Simulation summary

## tetragonal Al<sub>7</sub>AuCa<sub>2</sub> in P4mm
r2SCAN meta-GGA results
ε<sub>2</sub> at 0.5 eV excluding the intraband (Drude) term: 36
ε<sub>2</sub> at 0.75 eV excluding the intraband (Drude) term: 38
ε<sub>2</sub> at 1 eV excluding the intraband (Drude) term: 31
ε<sub>2</sub> at 1.25 eV excluding the intraband (Drude) term: 25
ε<sub>2</sub> at 1.5 eV excluding the intraband (Drude) term: 26
ε<sub>2</sub> at 2 eV excluding the intraband (Drude) term: 33

## monoclinic Al<sub>2</sub>Au<sub>3</sub>Zr<sub>2</sub> in C2/m
r2SCAN meta-GGA results
ε<sub>2</sub> at 0.5 eV excluding the intraband (Drude) term: 41
ε<sub>2</sub> at 0.75 eV excluding the intraband (Drude) term: 37
ε<sub>2</sub> at 1 eV excluding the intraband (Drude) term: 33
ε<sub>2</sub> at 1.25 eV excluding the intraband (Drude) term: 32
ε<sub>2</sub> at 1.5 eV excluding the intraband (Drude) term: 33
ε<sub>2</sub> at 2 eV excluding the intraband (Drude) term: 24